Q: What does PBEsol on r²SCAN+rVV10 geometries give for a β-Ga2O3 film (C2/m phase, (-201) orientation, free-standing, 6 cation layers) (planes indexed in a 12.2 × 3.0 × 5.8 Å lattice, (2×1) surface mesh, loading of 4 H2O/45 Å² on each face) (remark: not checked against measurements)?
A: The energy relative to the bulk β (C2/m) phase and free H2O at 0 K is -175.1 meV per cation.